We ran B3LYP-D4/C-PCM on the aqueous cleavage of the Si-O bond of Si(OH)2-O in the ring Si(OH)2O(Si(OH)2O)3 (a cluster model of SiO2) by acid hydrolysis with H3O⁺ (3 further explicit waters, etchant at 1 mol/L, associative path) (remark: this method missed its lab check; probably too high, as the hydronium must stay beside the bond) and found that its Gibbs free energy increase at 25 °C between the two points that define the ωB97M-V barrier is 75.1 kJ mol⁻¹.

When the hydrolytic cleavage by H$_{3}$O⁺(aq) of the Si–O bond in Si(OH)F$_{2}$-OH (with 3 extra explicit water molecules and 1 M etchant, via an associative route) is calculated with B3LYP-D4/C-PCM (remark: this method missed its lab check; probably too high, as the hydronium must stay beside the bond), the Gibbs free energy increase at 25 °C between the two points that define the ωB97M-V barrier is 54.8 kJ mol⁻¹.

When the cleavage of the Si–N bond by aqueous HF$_{2}$⁻ in the Si(CH$_{2}$SiH$_{3}$)(OH)$_{2}$-NHSiH$_{3}$ cluster model of SiCN (with 3 extra explicit water molecules and 1 M etchant, via an associative route) is calculated with B3LYP-D4/C-PCM (remark: this method missed its lab check; ωB97M-V's Si-N barriers are far below those from measured etch rates), the Gibbs free energy increase at 25 °C between the two points that define the ωB97M-V barrier is 65.7 kJ mol⁻¹.

When the aqueous Si–Ge oxidation reaction between H$_{2}$O$_{2}$ and the SiH(GeH$_{3}$)(OH)–GeH$_{3}$ molecular cluster model of SiGe (stepwise oxidative pathway, 1 M etchant, 3 added explicit waters) is calculated with B3LYP-D4/C-PCM (remark: this method missed its lab check; ωB97M-V's barriers for Ge and SiGe are far above those from measured etch rates), the Gibbs free energy increase at 25 °C between the two points that define the ωB97M-V barrier is 81.9 kJ mol⁻¹.

We ran B3LYP-D4/C-PCM on the aqueous oxidation of the Si-Si bond of Si(SiH3)2F-SiH3 (a cluster model of silicon) by H2O2 (3 further explicit waters, etchant at 1 mol/L, multistep oxidation) (remark: this method missed its lab check) and found that its Gibbs free energy increase at 25 °C between the two points that define the ωB97M-V barrier is 75.8 kJ mol⁻¹.

We ran B3LYP-D4/C-PCM on Ge(GeH$_{3}$)(OH)$_{2}$-H oxidation at the Ge-H bond (Ge cluster model, oxidant: HO$_{2}$⁻, solvent: water) (stepwise oxidative pathway, 1 M etchant, 3 added explicit waters) (remark: this method missed its lab check; ωB97M-V's barriers for Ge and SiGe are far above those from measured etch rates) and found that its Gibbs free energy increase at 25 °C between the two points that define the ωB97M-V barrier is 93.2 kJ mol⁻¹.

When Ge-O bond breaking by HF(aq) in GeO$_{2}$ modeled as a GeCl$_{3}$-OGeH$_{3}$ cluster (with 3 extra explicit water molecules and 1 M etchant, via an associative route) is calculated with B3LYP-D4/C-PCM (remark: this method missed its lab check), the Gibbs free energy increase at 25 °C between the two points that define the ωB97M-V barrier is 57.0 kJ mol⁻¹.

We ran B3LYP-D4/C-PCM on the aqueous cleavage of the Sn-O bond of Sn(OH)3-OSn(OH)3 (a cluster model of SnO2) by OH⁻ (1 further explicit water, etchant at 1 mol/L, hydrolysis) (remark: this method missed its lab check; the metal has fewer neighbors than in many solids, so may react far more easily than its film; the metal may hold too few waters; with so few waters the separated reactants lie too high, so the etchant seems too reactive; ωB97M-V's barriers on metals are below measured ones; forms with a further bridge, which can be much lower, were left out) and found that its Gibbs free energy increase at 25 °C between the two points that define the ωB97M-V barrier is 39.0 kJ mol⁻¹.

When H$_{3}$O⁺-mediated Si–O bond hydrolysis in Si(OH)$_{3}$–OSiH$_{3}$ (SiO$_{2}$ cluster model) in aqueous solution (no further explicit waters, etchant at 1 mol/L, associative path) is calculated with B3LYP-D4/C-PCM (remark: this method missed its lab check; with so few waters the separated reactants lie too high, so the etchant seems too reactive), the Gibbs free energy increase at 25 °C between the two points that define the ωB97M-V barrier is 75.3 kJ mol⁻¹.

We ran B3LYP-D4/C-PCM on the aqueous cleavage of the Si-Cl bond of SiCl3-Cl by water (3 further explicit waters, in pure water, associative path) (remark: this method missed its lab check) and found that its Gibbs free energy increase at 25 °C between the two points that define the ωB97M-V barrier is 52.5 kJ mol⁻¹.

We ran B3LYP-D4/C-PCM on Ga-O bond breaking by H$_{2}$O$_{2}$(aq), without O-O scission, in Ga$_{2}$O$_{3}$ modeled as a GaF$_{2}$(H$_{2}$O)-OGa(OH)$_{2}$(H$_{2}$O) cluster (extra explicit waters: 3, etchant: 1 M, path: new group binds to the metal first) (remark: this method missed its lab check; the metal has fewer neighbors than in many solids, so may react far more easily than its film; the metal may hold too few waters; ωB97M-V's barriers on metals are below measured ones; forms with a further bridge, which can be much lower, were left out) and found that its Gibbs free energy increase at 25 °C between the two points that define the ωB97M-V barrier is 44.6 kJ mol⁻¹.

When the cleavage of the Si–O bond by aqueous H$_{2}$F$_{3}$⁻ in the Si(OH)F$_{2}$-OSiH$_{3}$ cluster model of SiO$_{2}$ (with 3 extra explicit water molecules and 1 M etchant, via an associative route) is calculated with B3LYP-D4/C-PCM (remark: this method missed its lab check), the Gibbs free energy increase at 25 °C between the two points that define the ωB97M-V barrier is 21.5 kJ mol⁻¹.

When the aqueous oxidation of the Si-H bond of Si(AsH2)(SiH3)(OH)-H (a cluster model of silicon with arsenic) by HO2⁻ (stepwise oxidative pathway, 1 M etchant, 3 added explicit waters) is calculated with B3LYP-D4/C-PCM (remark: this method missed its lab check), the Gibbs free energy increase at 25 °C between the two points that define the ωB97M-V barrier is 69.3 kJ mol⁻¹.

We ran B3LYP-D4/C-PCM on the aqueous cleavage of the Si-O bond of Si(CH3)3-OSi(CH3)2(OSi(CH3)3) by acid hydrolysis with H3O⁺ (3 extra explicit H2O, [etchant] = 1 M, direct route, no adduct) (remark: this method missed its lab check; probably too high, as the hydronium must stay beside the bond) and found that its Gibbs free energy increase at 25 °C between the two points that define the ωB97M-V barrier is 94.3 kJ mol⁻¹.

We ran B3LYP-D4/C-PCM on the Si-N bond-breaking step for H-rich SiN_x:H or polysilazane (cluster model SiH(NH$_{2}$)$_{2}$-NHSiH$_{3}$) reacting with HF in water (with 3 extra explicit water molecules and 1 M etchant, via an associative route) (remark: this method missed its lab check; probably overstates the barrier, as another protonated group would leave first; ωB97M-V's Si-N barriers are far below those from measured etch rates) and found that its Gibbs free energy increase at 25 °C between the two points that define the ωB97M-V barrier is 59.8 kJ mol⁻¹.

We ran B3LYP-D4/C-PCM on H$_{3}$O⁺-mediated Ge–Si bond hydrolysis in GeH$_{2}$(SiH$_{3}$)–SiH$_{3}$ (SiGe cluster model) in aqueous solution (3 extra explicit H2O, [etchant] = 1 M, direct route, no adduct) (remark: this method missed its lab check; ωB97M-V's barriers for Ge and SiGe are far above those from measured etch rates) and found that its Gibbs free energy increase at 25 °C between the two points that define the ωB97M-V barrier is 207.1 kJ mol⁻¹.

We ran B3LYP-D4/C-PCM on the Si-O hydrolysis step in the dissolution of borosilicate glass by liquid water (cluster model Si(OH)$_{3}$-OB(OH)$_{2}$) (+3 explicit H2O, pure H2O, associative) (remark: this method missed its lab check) and found that its Gibbs free energy increase at 25 °C between the two points that define the ωB97M-V barrier is 76.7 kJ mol⁻¹.

When the aqueous cleavage of the Si-O bond of Si(NH2)3-OSiH3 (a cluster model of silicon oxynitride) by HF with H3O⁺ (3 further explicit waters, etchant at 1 mol/L, its parts already together, associative path) is calculated with B3LYP-D4/C-PCM (remark: this method missed its lab check; probably overstates the barrier, as another protonated group would leave first), the Gibbs free energy increase at 25 °C between the two points that define the ωB97M-V barrier is 97.7 kJ mol⁻¹.

When the aqueous cleavage of the Ge-S bond of GeH2(OH)-SGeH3 (a cluster model of GeS2) by OH⁻ (3 further explicit waters, etchant at 1 mol/L, associative path) is calculated with B3LYP-D4/C-PCM (remark: this method missed its lab check), the Gibbs free energy increase at 25 °C between the two points that define the ωB97M-V barrier is 49.7 kJ mol⁻¹.

When the cleavage of the Y–O bond by aqueous OH⁻ in the Y(OH)F(H$_{2}$O)-OY(OH)$_{2}$(H$_{2}$O) cluster model of Y$_{2}$O$_{3}$ (3 more waters included explicitly, 1 mol dm⁻³ etchant, proceeds by hydrolysis) is calculated with B3LYP-D4/C-PCM (remark: this method missed its lab check; the metal has fewer neighbors than in many solids, so may react far more easily than its film; the metal may hold too few waters; ωB97M-V's barriers on metals are below measured ones; forms with a further bridge, which can be much lower, were left out), the Gibbs free energy increase at 25 °C between the two points that define the ωB97M-V barrier is 34.2 kJ mol⁻¹.

When the cleavage of the In–O bond by aqueous HF$_{2}$⁻ in the InF$_{2}$(H$_{2}$O)-OIn(OH)$_{2}$(H$_{2}$O) cluster model of In$_{2}$O$_{3}$ (extra explicit waters: 3, etchant: 1 M, path: new group binds to the metal first) is calculated with B3LYP-D4/C-PCM (remark: this method missed its lab check; the metal has fewer neighbors than in many solids, so may react far more easily than its film; the metal may hold too few waters; ωB97M-V's barriers on metals are below measured ones; forms with a further bridge, which can be much lower, were left out), the Gibbs free energy increase at 25 °C between the two points that define the ωB97M-V barrier is 49.5 kJ mol⁻¹.

We ran B3LYP-D4/C-PCM on Si–O scission in SiO$_{2}$ by NH$_{2}$OH(aq) (attacking atom: O, cluster model: Si(OH)$_{2}$F-OSi(OH)$_{3}$) (with 3 extra explicit water molecules and 1 M etchant, via an associative route) (remark: this method missed its lab check) and found that its Gibbs free energy increase at 25 °C between the two points that define the ωB97M-V barrier is 72.0 kJ mol⁻¹.

When the aqueous cleavage of the Si-N bond of Si(CH3)3-NHSiH3 (a cluster model of SiCN) by HF (3 further explicit waters, etchant at 1 mol/L, associative path) is calculated with B3LYP-D4/C-PCM (remark: this method missed its lab check; ωB97M-V's Si-N barriers are far below those from measured etch rates), the Gibbs free energy increase at 25 °C between the two points that define the ωB97M-V barrier is 47.6 kJ mol⁻¹.

We ran B3LYP-D4/C-PCM on HF-mediated Si–N bond breaking with H$_{3}$O⁺ participation in the Si(NH$_{2}$)$_{3}$-N(SiH$_{3}$)$_{2}$ cluster model of SiN_x in aqueous media (associative reaction path, 1 M etchant as a preformed complex, 3 added explicit waters) (remark: this method missed its lab check; probably overstates the barrier, as another protonated group would leave first; ωB97M-V's Si-N barriers are far below those from measured etch rates) and found that its Gibbs free energy increase at 25 °C between the two points that define the ωB97M-V barrier is 79.7 kJ mol⁻¹.

We ran B3LYP-D4/C-PCM on the reaction [Ga(OH)$_{3}$–OSi(OH)$_{3}$]⁻(aq) + HF(aq) (Ga–O cleavage, Ga silicate cluster model) (extra explicit waters: 3, etchant: 1 M, path: new group binds to the metal first) (remark: this method missed its lab check; the metal has fewer neighbors than in many solids, so may react far more easily than its film; the metal may hold too few waters; ωB97M-V's barriers on metals are below measured ones; forms with a further bridge, which can be much lower, were left out) and found that its Gibbs free energy increase at 25 °C between the two points that define the ωB97M-V barrier is 53.0 kJ mol⁻¹.

When the aqueous cleavage of the Si-O bond of Si(OSiH3)2(OH)-OSiH3 (a cluster model of SiO2) by two HF (3 further explicit waters, etchant at 1 mol/L, its parts already together, associative path) is calculated with B3LYP-D4/C-PCM (remark: this method missed its lab check), the Gibbs free energy increase at 25 °C between the two points that define the ωB97M-V barrier is 70.5 kJ mol⁻¹.

When the aqueous cleavage of the Si-C bond of Si(CH2SiH3)(OH)2-CH2SiH3 (a cluster model of SiC or SiCO) by water (helped by H2PO4⁻) (dissociative reaction path, 1 M etchant, 3 added explicit waters) is calculated with B3LYP-D4/C-PCM (remark: this method missed its lab check), the Gibbs free energy increase at 25 °C between the two points that define the ωB97M-V barrier is 143.7 kJ mol⁻¹.

When the aqueous cleavage of the Si-Si bond of Si(SiH3)(CH3)(OH)-SiH3 (a cluster model of silicon with carbon) by water (microsolvated by 3 additional waters, in pure water, direct adduct-free channel) is calculated with B3LYP-D4/C-PCM (remark: this method missed its lab check), the Gibbs free energy increase at 25 °C between the two points that define the ωB97M-V barrier is 120.1 kJ mol⁻¹.

We ran B3LYP-D4/C-PCM on the aqueous cleavage of the In-O bond of In(OH)2(H2O)-OSn(OH)3 (a cluster model of an oxide of In, Ga, Zn or Sn, such as IGZO or ITO) by HF with H3O⁺ (3 more waters included explicitly, 1 mol dm⁻³ etchant with its components already associated, metal first takes up the new ligand) (remark: this method missed its lab check; the metal has fewer neighbors than in many solids, so may react far more easily than its film; the metal may hold too few waters; ωB97M-V's barriers on metals are below measured ones; forms with a further bridge, which can be much lower, were left out) and found that its Gibbs free energy increase at 25 °C between the two points that define the ωB97M-V barrier is 52.0 kJ mol⁻¹.

We ran B3LYP-D4/C-PCM on the aqueous cleavage of the Hf-O bond of Hf(OH)3-OHf(OH)3 (a cluster model of HfO2) by HF2⁻ (3 further explicit waters, etchant at 1 mol/L, a path on which the metal first binds the new group) (remark: this method missed its lab check; the metal has fewer neighbors than in many solids, so may react far more easily than its film; the metal may hold too few waters; ωB97M-V's barriers on metals are below measured ones; forms with a further bridge, which can be much lower, were left out) and found that its Gibbs free energy increase at 25 °C between the two points that define the ωB97M-V barrier is 41.2 kJ mol⁻¹.

When the aqueous cleavage of the Y-O bond of YF2(H2O)-OY(OH)2(H2O) (a cluster model of Y2O3) by HF (3 further explicit waters, etchant at 1 mol/L, a path on which the metal first binds the new group) is calculated with B3LYP-D4/C-PCM (remark: this method missed its lab check; the metal has fewer neighbors than in many solids, so may react far more easily than its film; the metal may hold too few waters; ωB97M-V's barriers on metals are below measured ones; forms with a further bridge, which can be much lower, were left out), the Gibbs free energy increase at 25 °C between the two points that define the ωB97M-V barrier is 39.5 kJ mol⁻¹.

When the aqueous cleavage of the Si-N bond of Si(OH)3-NH2 (a cluster model of silicon nitride) by acetic acid (with 3 extra explicit water molecules and 1 M etchant, via an associative route) is calculated with B3LYP-D4/C-PCM (remark: this method missed its lab check; ωB97M-V's Si-N barriers are far below those from measured etch rates), the Gibbs free energy increase at 25 °C between the two points that define the ωB97M-V barrier is 19.2 kJ mol⁻¹.